First-principles data

r2SCAN gives Al substituting for Ru at the coincidence interface of RuAl(110) with N-terminated TiN(111) (one antisite atom per 1.64 nm², matched at 13:21 surface cells, rotated by 11.3°, TiN strained by 1.7% and -1.2%) (remark: this method missed its lab check; an idealized interface, with no sites tried inside the TiN; the host has moments that may be an artifact) a Rice–Wang cohesion change ΔW_sep per antisite atom on the TiN fracture surface (negative means embrittling, positive means strengthening) of -0.25 eV and a change in W_sep per unit area, antisite on the TiN side after fracture of -0.02 J/m2.
PBEsol gives the Ru_Al substitutional defect at the coincidence interface between RuAl(110) and O-terminated SiO₂(0001) (α-quartz) (one antisite atom per 1.26 nm², 10:6 coincidence of surface cells, 0° rotation, SiO₂ strained by 1.1% and -1%) (remark: the same calculation in r2SCAN missed its lab check; an idealized interface, with no sites tried inside the SiO2; the partner has distorted; the interface was relaxed in a higher electronic state; the conductor would break within itself first; the fracture surfaces are metastable; the bare oxygen-rich face may have a lower form) a Rice–Wang cohesion change ΔW_sep per antisite atom on the RuAl fracture surface (negative means embrittling, positive means strengthening) of -0.48 eV.